{"compound": "Ag3Au5S4", "space_group": "#2", "method": "r2SCAN+rVV10", "net magnetic moment μ [μB per atom]": 0.00}
{"compound": "Rb2KNaS4", "space_group": "#187", "method": "r2SCAN+rVV10", "net magnetic moment μ [μB per atom]": 0.00}
{"compound": "P5Te", "space_group": "#12", "method": "r2SCAN+rVV10", "net magnetic moment μ [μB per atom]": 0.00}
{"compound": "Ag2TcI6", "space_group": "#148", "method": "r2SCAN+rVV10", "net magnetic moment μ [μB per atom]": 0.00}
{"compound": "CuPt-type InAlP2", "method": "r2SCAN+rVV10", "net magnetic moment μ [μB per atom]": 0.00}
{"compound": "CsRb2LaF6", "space_group": "#146", "method": "r2SCAN", "net magnetic moment μ [μB per atom]": 0.00}
{"compound": "ScB4", "space_group": "#127", "method": "r2SCAN", "net magnetic moment μ [μB per atom]": 0.00}
{"compound": "CuTe2Cl", "space_group": "#18", "method": "r2SCAN+rVV10", "net magnetic moment μ [μB per atom]": 0.00}
{"compound": "tungsten trioxide", "space_group": "#173", "method": "r2SCAN+D4", "net magnetic moment μ [μB per atom]": 0.00}
{"compound": "AuTl5S2", "space_group": "#140", "method": "r2SCAN", "net magnetic moment μ [μB per atom]": 0.00}
{"compound": "CaIrO3-type magnesium metagermanate", "method": "r2SCAN", "net magnetic moment μ [μB per atom]": 0.00}
{"compound": "Ca2Y2ZnN4", "space_group": "#139", "method": "r2SCAN+rVV10", "net magnetic moment μ [μB per atom]": 0.00}
{"compound": "Ag2MnSnSe4", "space_group": "#121", "method": "PBE", "net magnetic moment μ [μB per atom]": 0.00}
{"compound": "Ba2SrY4O9", "space_group": "R3", "method": "BEEF-vdW", "net magnetic moment μ [μB per atom]": 0.00}
{"compound": "KLaPd2O4", "space_group": "#123", "method": "r2SCAN", "net magnetic moment μ [μB per atom]": 0.00}
{"compound": "La2Ni6Zn11", "space_group": "#166", "method": "r2SCAN", "net magnetic moment μ [μB per atom]": 0.05}
{"compound": "BaSbCl", "space_group": "#62", "method": "r2SCAN+D3", "net magnetic moment μ [μB per atom]": 0.00}
{"compound": "CrOCl2", "space_group": "#71", "method": "r2SCAN+U", "remark": "the magnetic order is undecided", "net magnetic moment μ [μB per atom]": 0.50}
{"compound": "KSrFe2O6", "space_group": "Fm-3m", "method": "r2SCAN", "net magnetic moment μ [μB per atom]": 0.78}
{"compound": "Al(SO4)F", "space_group": "#52", "method": "HSE06", "net magnetic moment μ [μB per atom]": 0.00}
{"compound": "MgNiIn2", "space_group": "#63", "method": "r2SCAN", "net magnetic moment μ [μB per atom]": 0.00}
{"compound": "FeO(OH)", "space_group": "I212121", "method": "r2SCAN+U", "net magnetic moment μ [μB per atom]": 0.00}
{"compound": "SiB6O11", "space_group": "#5", "method": "r2SCAN", "net magnetic moment μ [μB per atom]": 0.00}
{"compound": "La2CrO6", "space_group": "#15", "method": "PBE", "net magnetic moment μ [μB per atom]": 0.00}
{"compound": "Zr2Ni2Sn", "space_group": "P4/mbm", "method": "r2SCAN", "net magnetic moment μ [μB per atom]": 0.00}
{"compound": "cubic mercuric fluoride", "method": "HSE06", "net magnetic moment μ [μB per atom]": 0.00}
{"compound": "B2Se2S", "space_group": "Cmcm", "method": "vdW-DF3-opt2", "net magnetic moment μ [μB per atom]": 0.00}
{"compound": "Au4Zn", "space_group": "I4/m", "method": "PBE", "net magnetic moment μ [μB per atom]": 0.00}
{"compound": "Pb2SnF6", "space_group": "#44", "method": "r2SCAN", "net magnetic moment μ [μB per atom]": 0.00}
{"compound": "YFeBr", "space_group": "#164", "method": "r2SCAN+rVV10", "remark": "the magnetic order is undecided", "net magnetic moment μ [μB per atom]": 0.39}
{"compound": "Pr4S5F2", "space_group": "#12", "method": "r2SCAN", "remark": "4f moments left out", "net magnetic moment μ [μB per atom]": 0.00}
{"compound": "Ba2NiFeO6", "space_group": "#166", "method": "PBE+U", "remark": "the magnetic order is undecided", "net magnetic moment μ [μB per atom]": 0.40}